Computed values

the gas-phase dissociative ionization e⁻ + VO(NH2) → V(NH2) + O⁺ + 2 e⁻ / CCSD(T)//ωB97X-D3(BJ) (remark: not checked against measurements; a large triples correction) / thermochemical threshold energy at 0 K 20.04 eV
gas-phase ion-pair formation e⁻ + SiMe(NC4H8) → SiMe⁻ + NC4H8⁺ (rearranged) + e⁻, ligand: pyrrolidino / ωB97M-V//ωB97X-D3(BJ) (remark: not checked against measurements) / thermochemical threshold energy at 0 K 8.52 eV
formation of the SbOF₂⁺/F⁻ ion pair in electron collisions with free SbOF₃ molecules / PBE0-D3(BJ)//ωB97X-D3(BJ) (remark: not checked against measurements; a ground state's spin is unsure) / thermochemical threshold energy at 0 K 11.36 eV
gas-phase EI fragmentation pathway SnF₃ + e⁻ → SnF₂ + F⁺ + 2e⁻ / CCSD(T)//ωB97X-D3(BJ) (remark: not checked against measurements) / thermochemical threshold energy at 0 K 19.89 eV
gas-phase EI fragmentation pathway TiF₄ + e⁻ → TiF₃ + F⁺ + 2e⁻ / r2SCAN-D4//ωB97X-D3(BJ) (remark: not checked against measurements) / thermochemical threshold energy at 0 K 23.54 eV
gas-phase dissociative electron attachment e⁻ + MoCl(OMe) → Mo(OMe) + Cl⁻ / PBE0-D3(BJ)//ωB97X-D3(BJ) (remark: not checked against measurements) / thermochemical threshold energy at 0 K 0.76 eV
gas-phase dissociative ionization e⁻ + Si(OMe)3(OAc) → Si(OMe)3 + OAc⁺ (rearranged) + 2 e⁻ / PBE0-D3(BJ)//ωB97X-D3(BJ) (remark: not checked against measurements) / thermochemical threshold energy at 0 K 12.97 eV
dissociative electron ionisation of isolated CHF₂CF₂CH₂F (products: CHF₂CF₂, CH₂F⁺, 2 e⁻), parent molecule: 1,1,2,2,3-pentafluoropropane / B2GP-PLYP-D3(BJ)//ωB97X-D3(BJ) (remark: this method's mean absolute error is over its lab check's limit) / thermochemical threshold energy at 0 K 12.95 eV
gas-phase dissociative electron attachment e⁻ + Mo(CO)(PMe3) → Mo(PMe3)⁻ + CO / ωB97M-V//ωB97X-D3(BJ) (remark: not checked against measurements; far from the other functionals) / thermochemical threshold energy at 0 K 1.21 eV
gas-phase dissociative electron attachment e⁻ + SiMe3(acac) → SiMe2(acac)⁻ (rearranged) + CH3, acac: acetylacetonato / PBE0-D3(BJ)//ωB97X-D3(BJ) (remark: not checked against measurements) / thermochemical threshold energy at 0 K 1.86 eV
the gas-phase dissociative ionization e⁻ + LaH(OMe)2 → LaH(OMe) + OCH3⁺ (rearranged) + 2 e⁻ / ωB97M-V//ωB97X-D3(BJ) (remark: not checked against measurements) / thermochemical threshold energy at 0 K 12.00 eV
the gas-phase ion-pair formation e⁻ + CF3OCF=CF2 → CF2OCFCF2⁺ + F⁻ + e⁻, parent molecule: perfluoro(methyl vinyl ether) / ωB97M-V//ωB97X-D3(BJ) (remark: not checked against measurements) / thermochemical threshold energy at 0 K 10.07 eV
the gas-phase ion-pair formation e⁻ + CCl2 → CCl⁺ + Cl⁻ + e⁻ / B2GP-PLYP-D3(BJ)//ωB97X-D3(BJ) (remark: not checked against measurements) / thermochemical threshold energy at 0 K 8.59 eV
gas-phase dissociative electron attachment e⁻ + Hf(NH2)(NMe2)3 → Hf(NMe2)3⁻ + NH2 / r2SCAN-D4//ωB97X-D3(BJ) (remark: not checked against measurements) / thermochemical threshold energy at 0 K 4.32 eV
reaction SiOBr(g) + e⁻ → SiBr⁺(g) + O(g) + 2e⁻ / B2GP-PLYP-D3(BJ)//ωB97X-D3(BJ) (remark: not checked against measurements) / thermochemical threshold energy at 0 K 12.84 eV
gas-phase dissociative ionization e⁻ + c-C3H6 → C3H5 (SMILES [CH]1CC1) + H⁺ + 2 e⁻, parent molecule: cyclopropane / B2GP-PLYP-D3(BJ)//ωB97X-D3(BJ) (remark: this method's mean absolute error is over its lab check's limit) / thermochemical threshold energy at 0 K 18.11 eV
gas-phase EI fragmentation pathway WH₂Cl₄ + e⁻ → WH₂Cl₃ + Cl⁺ + 2e⁻ / PBE0-D3(BJ)//ωB97X-D3(BJ) (remark: not checked against measurements; a structure keeps a stray imaginary mode) / thermochemical threshold energy at 0 K 15.70 eV
the gas-phase dissociative ionization e⁻ + NMe2Pr → CH2NMe2⁺ + C2H5 + 2 e⁻, parent molecule: N,N-dimethylpropylamine / ωB97M-V//ωB97X-D3(BJ) / thermochemical threshold energy at 0 K 8.85 eV
the gas-phase dissociative electron attachment e⁻ + Zr(SiCl3)Cl3 → Zr(SiCl3)Cl2⁻ (rearranged) + Cl / PBE0-D3(BJ)//ωB97X-D3(BJ) (remark: not checked against measurements) / thermochemical threshold energy at 0 K 0.98 eV
dissociative electron ionisation of isolated TiO(OH) (products: TiO, OH⁺, 2 e⁻) / r2SCAN-D4//ωB97X-D3(BJ) (remark: not checked against measurements) / thermochemical threshold energy at 0 K 17.53 eV
the gas-phase dissociative ionization e⁻ + CrO2F → CrOF + O⁺ + 2 e⁻ / r2SCAN-D4//ωB97X-D3(BJ) (remark: not checked against measurements; the double hybrid and the other functionals disagree) / thermochemical threshold energy at 0 K 18.83 eV
gas-phase ion-pair formation e⁻ + tBuNHNH2 → (CH3)2CNHNH2⁺ + CH3⁻ + e⁻, parent molecule: tert-butylhydrazine / r2SCAN-D4//ωB97X-D3(BJ) (remark: not checked against measurements) / thermochemical threshold energy at 0 K 8.35 eV
the gas-phase ion-pair formation e⁻ + RuMe → Ru⁺ + CH3⁻ + e⁻ / B2GP-PLYP-D3(BJ)//ωB97X-D3(BJ) (remark: not checked against measurements; an atom's spin-orbit lowering may be too small) / thermochemical threshold energy at 0 K 9.42 eV
gas-phase EI fragmentation pathway GeFCl + e⁻ → GeF + Cl⁺ + 2e⁻ / CCSD(T)//ωB97X-D3(BJ) (remark: not checked against measurements) / thermochemical threshold energy at 0 K 17.09 eV